First-principles data

Task: estimate the DFT-r2SCAN result for the vacancy Frank partial in hexagonal SiC (P6_3mc, No. 186) (polytype 4H, 1/4[0001] Burgers vector, ξ = ⟨11-20⟩, faulted plane (0001), minimum-energy core among those found, dipole supercell with 16 Å between cores) (remark: not checked against measurements).
Answer: shortest Si-C bond (at the Si core) 1.82 Å, longest Si-C bond (at the Si core) 2.07 Å, shortest Si-Si bond (at the Si core) 2.26 Å and longest Si-Si bond (at the Si core) 2.51 Å